{"formula": "BBaCuLaO5", "sg": "P4bm, No. 100", "xc": "r2SCAN+D3(BJ)", "DOS near EF (about ±0.4 eV) [states/eV per atom]": 0.092}
{"formula": "bcc elemental antimony", "xc": "DFT (PBE)", "remark": "doubtful", "DOS near EF (about ±0.4 eV) [states/eV per atom]": 0.617}
{"formula": "Al2BaIn2", "sg": "Imm2, No. 44", "xc": "RPBE", "DOS near EF (about ±0.4 eV) [states/eV per atom]": 0.287}
{"formula": "IrO4Ti", "sg": "P21/c, No. 14", "xc": "DFT (PBEsol)", "DOS near EF (about ±0.4 eV) [states/eV per atom]": 0.444}
{"formula": "α-Ta2C", "sg": "P-3m1", "case": "W substituting for Ta, 1 in 18", "xc": "r2SCAN meta-GGA", "DOS near EF (about ±0.4 eV) [states/eV per atom]": 0.255}
{"formula": "L1₂-ordered AgPd3", "xc": "WC+SOC", "DOS near EF (about ±0.4 eV) [states/eV per atom]": 0.962}
{"formula": "Hf3SSe2Te3", "sg": "P3m1", "xc": "rev-vdW-DF2", "DOS near EF (about ±0.4 eV) [states/eV per atom]": 0.258}
{"formula": "MoN2Zr", "sg": "P-6, No. 174", "xc": "r2SCAN meta-GGA", "remark": "doubtful", "DOS near EF (about ±0.4 eV) [states/eV per atom]": 0.188}